Calculated properties

- WP6F18 [R-3, #148]: the Bethe-Salpeter equation for an X-ray absorption spectrum (on r2SCAN's bands) σ_abs at the first P K-edge XAS peak (BSE) 0.99 Mb
- TlSrMg3V3O12 [C2/c]: r2SCAN meta-GGA V/N 12.7 A^3/atom
- CeHfSbO6 [P-31c, #163]: HSE06 hybrid DFT (remark: the magnetic order is undecided) magnetic moment per atom 0.11 μB per atom
- CuAu2O4 [I41/a, #88]: r2SCAN+U bulk modulus 126 GPa
- YWMoO6 [P312, #149]: r2SCAN meta-GGA E_f -2.62 eV per atom
- AgIr3S6 [C2/m]: HSE06 hybrid DFT static dielectric constant κ 9.9
- In16O17 [Cm, #8], temperature: 900, phases: crystal: r2SCAN meta-GGA volume of the crystal at 900 K from ab initio molecular dynamics 18.38 A^3/atom
- NH4K6Na4Tl4Be6AlF30 [Cm, #8]: HSE06 hybrid DFT theoretical E_g^dir 6.55 eV
- TiVSi4 [F222, #22]: r2SCAN, for the best-conducting or the mean polarisation (remark: above a zero of ε1 at 0.76 eV that is too damped to count) energy of the first plasmon for the polarisation of highest conductivity or averaged over polarisations 20.28 eV
- Li2BaEr4Te6 [R3m]: r2SCAN, for the best-conducting or the mean polarisation (remark: above a zero of ε1 at 1.85 eV that is too damped to count) energy of the first plasmon for the polarisation of highest conductivity or averaged over polarisations 13.73 eV
- Ag2MgGeO4 [I-4, #82]: r2SCAN meta-GGA theoretical band gap 0.82 eV
- Hf2Al4C5 [R-3m, #166]: r2SCAN+D4, with independent particles thin-film extinction coefficient (k) at λ = 248 nm 1.38, refractive index n of the film at 248 nm 3.07